{"compound": "Ba2SrCaAu", "space_group": "P4/mmm", "method": "r2SCAN", "Fermi-level density of states g(EF) in the presence of SOC [per eV per atom]": 0.75}
{"compound": "As1 S3 Te4 Y8", "space_group": "#166", "method": "r2SCAN+rVV10", "Fermi-level density of states g(EF) in the presence of SOC [per eV per atom]": 0.27}
{"compound": "LaIr2Al3", "space_group": "Cmcm", "method": "r2SCAN", "Fermi-level density of states g(EF) in the presence of SOC [per eV per atom]": 0.41, "SOC-corrected cohesive energy [eV/atom]": 5.49}
{"compound": "Nb1 V3 W1", "space_group": "#12", "method": "r2SCAN", "Fermi-level density of states g(EF) in the presence of SOC [per eV per atom]": 1.21, "SOC-corrected cohesive energy [eV/atom]": 5.56}
{"compound": "In1 Mg4 Sn3", "space_group": "#47", "method": "r2SCAN", "Fermi-level density of states g(EF) in the presence of SOC [per eV per atom]": 0.37}
{"compound": "Ca2 Sn2 Zn1", "space_group": "#12", "method": "r2SCAN", "Fermi-level density of states g(EF) in the presence of SOC [per eV per atom]": 0.21}
{"compound": "Ta4PtSi", "space_group": "P4/mcc", "method": "r2SCAN", "Fermi-level density of states g(EF) in the presence of SOC [per eV per atom]": 0.82, "SOC-corrected cohesive energy [eV/atom]": 7.18}
{"compound": "LiCaPt2Si2", "space_group": "P-3m1", "method": "r2SCAN", "Fermi-level density of states g(EF) in the presence of SOC [per eV per atom]": 0.37, "SOC-corrected cohesive energy [eV/atom]": 4.79}
{"compound": "P3 Pt1 Sr2", "space_group": "#69", "method": "r2SCAN", "Fermi-level density of states g(EF) in the presence of SOC [per eV per atom]": 0.33}
{"compound": "Mn1 Pt3", "space_group": "#139", "method": "r2SCAN", "Fermi-level density of states g(EF) in the presence of SOC [per eV per atom]": 1.01, "SOC-corrected cohesive energy [eV/atom]": 5.09}
{"compound": "K2RuOs3O12", "space_group": "C2", "method": "r2SCAN", "Fermi-level density of states g(EF) in the presence of SOC [per eV per atom]": 0.29, "SOC-corrected cohesive energy [eV/atom]": 4.94}
{"compound": "La1 Mg1 Pt1", "space_group": "#189", "method": "r2SCAN", "Fermi-level density of states g(EF) in the presence of SOC [per eV per atom]": 0.78, "SOC-corrected cohesive energy [eV/atom]": 4.51}